compound, space group, functional, elastic tensor component C44 [GPa], Poisson's ratio νH in the Hill approximation, polycrystalline longitudinal elastic wave velocity vl [km/s], polycrystalline transverse sound velocity [km/s], elastic Debye temperature θD [K]
YCo2NiGa4, R-3m, SevenNet-l3i5 (machine-learned potential), 38.15, 0.355, 4.527, 2.145, 290.9